DFT results

formula & space group & system & functional & work function [eV] & experiment \\
\hline
Mo$_2$S$_3$(10$\bar{1}$) slab & P2$_1$/m, No. 11 & - & DFT (r2SCAN) & 4.6 & - \\
clinosafflorite (CoAs$_2$) & - & (100) slab, treated as non-magnetic & DFT (r2SCAN) & 5.0 & - \\
W$_4$Mo$_5$(211) slab & I4/mmm, No. 139 & - & DFT (r2SCAN) & 4.3 & - \\
Nb$_4$GaC$_2$(130) slab & Cmcm, No. 63 & - & DFT (r2SCAN) & 4.3 & - \\
Sc3GaO & Pm-3m & (111) surface & DFT (r2SCAN) & 4.0 & - \\
Mo$_3$B(041) slab & Cmcm, No. 63 & - & DFT (r2SCAN) & 4.1 & - \\
PtB(01$\bar{1}$2) slab & R$\bar{3}$m, No. 166 & - & r²SCAN+D4 & 5.2 & - \\
LaAg8Al4 & I4/mmm & (310) surface & DFT (r2SCAN) & 4.2 & - \\
Ca$_3$Pd$_2$Ga$_2$(210) slab & Pbcm, No. 57 & - & DFT-PBEsol & 3.0 & - \\
Tb2Al & Pnma & (012) surface & DFT (r2SCAN) & 3.0 & - \\
Ta2MnFe3 & P63/mmc & (11-20) surface & DFT (r2SCAN) & 4.2 & - \\
Sc$_2$Pt(102) slab & Pnma, No. 62 & - & DFT (r2SCAN) & 3.0 & - \\
Zr$_2$Ga(332) slab & I4/mcm, No. 140 & - & DFT (r2SCAN) & 4.0 & - \\
α-Pt$_2$Si(101) slab & - & - & DFT-PBEsol & 5.0 & Pt2Si (I4/mmm): work function = 5.6 eV \\
TiCrC$_2$(10$\bar{1}$4) slab & R$\bar{3}$m, No. 166 & - & DFT (r2SCAN) & 4.3 & - \\
PtIrTe$_3$(0001) slab & R$\bar{3}$m, No. 166 & - & r²SCAN+D4 & 5.2 & - \\